Crystal  Symmetry  Theory  Result
tetragonal Pb₂Mg₂SSe₃  P4mm, #99  PBEsol  density 6.306 g cm⁻³; mean distance to the closest neighbouring atom 2.690 Å; unit-cell parameter a 4.114 Å; c-axis lattice parameter 11.39 Å; mean bond length between the Mg site and its 6 nearest neighbours 2.818 Å
orthorhombic RuCo₃Ni₂  Amm2, #38  r2SCAN  density 9.728 g cm⁻³; mean distance to the closest neighbouring atom 2.471 Å; unit-cell parameter a 4.102 Å; b 2.515 Å; c-axis lattice parameter 13.08 Å; mean bond length between the Ru site and its 12 nearest neighbours 2.536 Å
Hf3TiO8  Cmmm  r2SCAN  density 9.460 g cm⁻³; mean distance to the closest neighbouring atom 2.137 Å; unit-cell parameter a 7.052 Å; b 9.997 Å; c-axis lattice parameter 3.542 Å; mean bond length between the Ti site and its 8 nearest neighbours 2.126 Å
orthorhombic Ba₆Zn₂HgIn₃  Immm, #71  r2SCAN  density 5.608 g cm⁻³; mean distance to the closest neighbouring atom 3.621 Å
orthorhombic C₂Cl₄N₃As  Cmcm, #63  r²SCAN+D3(BJ)  density 2.347 g cm⁻³; mean distance to the closest neighbouring atom 1.604 Å; unit-cell parameter a 7.140 Å; b 12.95 Å; c-axis lattice parameter 8.653 Å; mean bond length between the As site and its 2 nearest neighbours 1.778 Å
tetragonal Ru₃Co₃Pt₂Ni₂  P4mm, #99  PBEsol  density 13.46 g cm⁻³; mean distance to the closest neighbouring atom 2.554 Å; unit-cell parameter a 2.608 Å; c-axis lattice parameter 17.90 Å; mean bond length between the Ru site and its 8 nearest neighbours 2.541 Å
NbAu2Zn  Fm-3m  r2SCAN  density 13.60 g cm⁻³; mean distance to the closest neighbouring atom 2.798 Å; unit-cell parameter a 6.461 Å; mean bond length between the Au site and its 8 nearest neighbours 2.798 Å
orthorhombic ScAl₂Ga₂N₅  Imm2, #44  PBEsol  density 4.436 g cm⁻³; mean distance to the closest neighbouring atom 1.938 Å; unit-cell parameter a 3.195 Å; b 3.196 Å; c-axis lattice parameter 22.61 Å; mean bond length between the Al site and its 4 nearest neighbours 1.909 Å